Computed values

At the DFT-LDA level, full-Heusler TiNi2In shows a density of states within about 0.2 eV of the Fermi level of 0.879 states/eV per atom and a mean Fermi velocity of 2.894 10⁵ m/s.
According to r2SCAN meta-GGA, the Zn-Sn-Bi compound ZnSnBi2 in #122 (-1.5% uniaxial strain along [001]) has a density of states within about 0.2 eV of the Fermi level of 0.056 states/eV per atom, an energy relative to the unstrained cell of 0.836 meV/atom and a uniaxial stress, positive in tension of -0.506 GPa.
According to r2SCAN+SOC, Ti4AlC2Se in #187 (on the lattice of Ti4GaC2Se) has a density of states within about 0.2 eV of the Fermi level of 0.248 states/eV per atom.
At the SG4 level, the tin silicide SnSi3 in #63 (-1% biaxial strain in the (001) plane) shows a density of states within about 0.2 eV of the Fermi level of 0.201 states/eV per atom, an energy relative to the unstrained cell of 2.079 meV/atom and a mean in-plane stress, positive in tension of -1.515 GPa.
At the r2SCAN+SOC level, the Ta-Li compound Ta2Li in #11 (at 5 GPa) shows a density of states within about 0.2 eV of the Fermi level of 0.947 states/eV per atom.
According to vdW-DF3-opt1, the platinum indium phosphide Pt5InP in #123 has a density of states within about 0.2 eV of the Fermi level of 0.180 states/eV per atom.
At the DFT-LDA level, the Ag-Cu compound AgCu3 in #47 shows a density of states within about 0.2 eV of the Fermi level of 0.295 states/eV per atom.
According to mBEEF, the erbium indium oxide Er3InO in #221 (on the lattice of Sc3InO) has a density of states within about 0.2 eV of the Fermi level of 1.297 states/eV per atom, a spin polarisation near the Fermi level of -78.17 % and a largest spin moment on one atom of 2.373 μB.
According to SCAN, Ti2CSi MAX phase (+0.5% biaxial strain in the (0001) plane) (remark: doubtful) has a density of states within about 0.2 eV of the Fermi level of 0.375 states/eV per atom.
At the r2SCAN+rVV10 level, Sr2MnO3 in Immm (+0.5% uniaxial strain along [010]) shows a density of states within about 0.2 eV of the Fermi level of 0.104 states/eV per atom, a spin polarisation near the Fermi level of 4.44 % and a largest spin moment on one atom of 3.230 μB.
According to mBEEF, the lanthanum rhodium germanide LaRh2Ge2 in #139 has a density of states within about 0.2 eV of the Fermi level of 0.449 states/eV per atom.
At the WC level, the Y-Pt-In compound Y2Pt2In in #71 shows a density of states within about 0.2 eV of the Fermi level of 0.597 states/eV per atom.